Simulation summary

HSE06 on r²SCAN geometries predicts that an O atom (bonded to 1 Ga and 2 Zn; 1.50 Å from the defect) at interstitial H (charge -1; as a hydroxyl; nearest metals Zn at 2.5 Å, Zn at 2.5 Å, Zn at 2.6 Å, Zn at 2.6 Å and Zn at 2.9 Å) in amorphous Ga-Zn oxide (Ga:Zn = 1:5) (remark: such values missed their lab check; a learned potential made the glass; it may ionize in a larger cell; metals trap two of the electrons, and in HSE06 such forms are almost never as stable as charge +1; includes a lasting rearrangement of the glass) has a ¹⁷O quadrupolar coupling constant C_Q of 2.61 MHz. r²SCAN predicts that an O atom (bonded to 2 In and 2 Zn; 2.72 Å from the defect) at an O vacancy holding one H (charge +1; as H on metal; the missing O was bonded to 2 In and 2 Zn; nearest metals Zn at 1.9 Å, In at 2.2 Å, In at 2.3 Å, Zn at 2.7 Å and In at 3.8 Å) in amorphous In-Zn-O with In:Zn = 5:1 (remark: such values missed their lab check; a learned potential made the glass; the sign means little, as η is near 1) has a ¹⁷O quadrupolar coupling constant C_Q of 0.99 MHz and an electric field gradient asymmetry parameter of 0.94. HSE06 on r²SCAN geometries predicts that an O atom (bonded to 1 In and 3 Zn; 3.56 Å from the defect) at interstitial H (charge -1; as a hydroxyl; nearest metals Zn at 2.5 Å, Zn at 2.7 Å, In at 2.8 Å, Zn at 2.8 Å and In at 3.1 Å) in amorphous In-Zn-O with In:Zn = 1:2 (remark: such values missed their lab check; a learned potential made the glass; it may ionize in a larger cell; metals trap two of the electrons, and in HSE06 such forms are almost never as stable as charge +1; includes a lasting rearrangement of the glass; the sign means little, as η is near 1) has a ¹⁷O quadrupolar coupling constant C_Q of -3.01 MHz. LAK on r²SCAN geometries predicts that an O atom (bonded to 1 In, 1 Ga and 2 Zn; 2.94 Å from the defect) at interstitial H (charge -1; as H on metal; nearest metals In at 1.9 Å, In at 2.2 Å, Ga at 2.8 Å, Zn at 2.9 Å and In at 2.9 Å) in non-crystalline In–Ga–Zn oxide with [In]:[Ga]:[Zn] = 3:1:1 (remark: such values missed their lab check; a learned potential made the glass; usually not the lowest form at this charge) has a ¹⁷O quadrupolar coupling constant C_Q of 1.40 MHz. HSE06 on r²SCAN geometries gives an O atom (bonded to 3 In and 1 Zn; 3.12 Å from the defect) at an O vacancy holding two H (charge +2; as one H on metal and a hydroxyl; the missing O was bonded to 4 Zn; nearest metals Zn at 1.9 Å, Zn at 1.9 Å, Zn at 2.0 Å, Zn at 2.0 Å and Ga at 3.6 Å) in amorphous In-Ga-Zn oxide (In:Ga:Zn = 5:1:6) (remark: such values missed their lab check; a learned potential made the glass; the sign means little, as η is near 1) a ¹⁷O quadrupolar coupling constant C_Q of 2.11 MHz. LAK on r²SCAN geometries predicts that an O atom (bonded to 3 In at 2.03 to 2.17 Å) in non-crystalline In–Ga–Zn oxide with [In]:[Ga]:[Zn] = 10:1:1 (defect-free, quenched sample 7) (remark: such values missed their lab check; a learned potential made the glass) has a ¹⁷O quadrupolar coupling constant C_Q of 3.70 MHz. r²SCAN with semicore states predicts that an O atom (bonded to 1 In and 2 Ga at 1.85 to 2.16 Å) in non-crystalline In–Ga–Zn oxide with [In]:[Ga]:[Zn] = 1:2:1 (defect-free, quenched sample 7) (remark: such values missed their lab check; a learned potential made the glass) has a ¹⁷O quadrupolar coupling constant C_Q of 5.76 MHz. LAK on r²SCAN geometries predicts that an O atom (bonded to 1 Ga and 2 Zn at 1.82 to 1.92 Å) in amorphous Ga-Zn-O with Ga:Zn = 1:1 (defect-free, quenched sample 5) (remark: such values missed their lab check; a learned potential made the glass) has a ¹⁷O quadrupolar coupling constant C_Q of 4.89 MHz. HSE06 on r²SCAN geometries gives an O atom (bonded to 3 Ga; 3.91 Å from the defect) at interstitial H (charge -1; as a hydroxyl; nearest metals Ga at 2.3 Å, Ga at 2.5 Å, In at 2.5 Å, Ga at 2.9 Å and In at 3.0 Å) in amorphous In-Ga-O with In:Ga = 1:2 (remark: such values missed their lab check; a learned potential made the glass; metals trap two of the electrons, and in HSE06 such forms are almost never as stable as charge +1; includes a lasting rearrangement of the glass) a ¹⁷O quadrupolar coupling constant C_Q of 6.03 MHz. r²SCAN predicts that an O atom (neighbours In at 2.11 Å (which has 4 O), In at 2.18 Å (6 O), In at 2.19 Å (5 O), In at 2.23 Å (5 O); 2.67 Å from the defect) at an O vacancy holding one H (charge -1; as H on metal; the missing O was bonded to 3 In; nearest metals In at 1.7 Å, In at 1.9 Å, In at 2.2 Å, In at 3.3 Å and In at 3.7 Å) in amorphous In-Zn-O with In:Zn = 2:1 (remark: such values missed their lab check; a learned potential made the glass; it may ionize in a larger cell; metals trap two of the electrons, and in HSE06 such forms are almost never as stable as charge +1) has a ¹⁷O quadrupolar coupling constant C_Q of 1.92 MHz and an electric field gradient asymmetry parameter of 0.45. LAK on r²SCAN geometries predicts that an O atom (bonded to 4 Zn; 2.97 Å from the defect) at an O vacancy holding one H (charge +1; as H on metal; the missing O was bonded to 4 Zn; nearest metals Zn at 1.9 Å, Zn at 2.0 Å, Zn at 2.1 Å, Zn at 3.1 Å and Zn at 3.1 Å) in amorphous In-Zn-O with In:Zn = 1:5 (remark: such values missed their lab check; a learned potential made the glass; the sign means little, as η is near 1) has a ¹⁷O quadrupolar coupling constant C_Q of 2.21 MHz. HSE06 on r²SCAN geometries gives an O atom (bonded to 2 In and 1 Ga; 3.99 Å from the defect) at interstitial H (charge +1; as a hydroxyl; nearest metals In at 2.4 Å, Ga at 2.4 Å, Ga at 2.5 Å, In at 2.6 Å and In at 3.8 Å) in amorphous In-Ga-O with In:Ga = 1:1 (remark: such values missed their lab check; a learned potential made the glass) a ¹⁷O quadrupolar coupling constant C_Q of 6.55 MHz. HSE06 on r²SCAN geometries gives an O atom (bonded to 1 In, 1 Ga and 1 Zn; 2.78 Å from the defect) at an O vacancy holding one H (charge +1; as H on metal; the missing O was bonded to 1 In, 2 Ga and 1 Zn; nearest metals Ga at 1.8 Å, In at 2.0 Å, Ga at 2.6 Å, Zn at 3.1 Å and Ga at 3.2 Å) in non-crystalline In–Ga–Zn oxide with [In]:[Ga]:[Zn] = 3:2:1 (remark: such values missed their lab check; a learned potential made the glass) a ¹⁷O quadrupolar coupling constant C_Q of 6.03 MHz. HSE06 on r²SCAN geometries predicts that an O atom (bonded to 2 In and 2 Ga; to 1 In and 2 Ga without the defect; 3.30 Å from the defect) at an O vacancy with one H 2.8 Å away (charge -1; as H on metal; the missing O was bonded to 2 In and 2 Ga; the metals nearest to the vacant site are In at 1.8 Å, Ga at 1.9 Å, In at 2.2 Å, Ga at 2.5 Å and Ga at 3.6 Å) in amorphous In-Ga-O with In:Ga = 2:1 (remark: such values missed their lab check; a learned potential made the glass; metals trap two of the electrons, and in HSE06 such forms are almost never as stable as charge +1; includes a lasting rearrangement of the glass) has a ¹⁷O quadrupolar coupling constant C_Q of 2.03 MHz. LAK on r²SCAN geometries predicts that an O atom (bonded to 1 In, 1 Ga and 1 Zn at 1.83 to 2.20 Å) in non-crystalline In–Ga–Zn oxide with [In]:[Ga]:[Zn] = 1:3:2 (defect-free, quenched sample 8) (remark: such values missed their lab check; a learned potential made the glass) has a ¹⁷O quadrupolar coupling constant C_Q of 4.68 MHz. r²SCAN gives an O atom (bonded to 2 In and 2 Zn; 3.87 Å from the defect) at interstitial H (charge -1; as H on metal; nearest metals Ga at 1.7 Å, In at 1.9 Å, Ga at 2.8 Å, Ga at 3.0 Å and Ga at 3.0 Å) in non-crystalline In–Ga–Zn oxide with [In]:[Ga]:[Zn] = 2:3:1 (remark: such values missed their lab check; a learned potential made the glass; usually not the lowest form at this charge) a ¹⁷O quadrupolar coupling constant C_Q of -2.87 MHz and an electric field gradient asymmetry parameter of 0.21.